First-principles data

isolated slab with 6 metal-atom layers built from bulk P21/c HfO2 in the (-111) orientation, bare, doped with 1 La for Hf and 1 interstitial H per 44 Å² cell, dopants in the middle layers by PBEsol on r²SCAN+rVV10 geometries (remark: not checked against measurements) → E_sol (from H2O and hexagonal La2O3, releasing m-HfO2) 0.896 eV per La, doping-induced change in vacuum-level offset (absolute value) 0.58 eV
a free-standing (-111) film of 6 cation layers cut from monoclinic (P21/c) Hf0.5Zr0.5O2, Hf and Zr in alternate planes, bare, doped with 2 La for Hf and 1 O vacancy per 44 Å² cell, dopants in the outermost cation layer by LDA on r²SCAN+rVV10 geometries (remark: not checked against measurements) → E_sol (from h-La2O3, releasing m-HfO2) -0.637 eV per La, change in the vacuum level difference across the slab relative to the undoped slab (surface closer to the dopants minus surface farther away) -1.54 eV